First-principles data

rutile TiO2 with 1 Ge for Ti in 8 formula units, (110) film clamped to the lattice of MoO2, space group Cm, the ideal rutile cell's axes a ≤ b / LDA (remark: not checked against measurements; for one orientation of the dopants) / a: 4.697 Å / unit-cell edge length b: 4.697 Å / c: 2.758 Å / cell volume divided by the number of formula units: 30.39 Å^3 / maximum angular distortion of the unit cell from 90°: 2.8 deg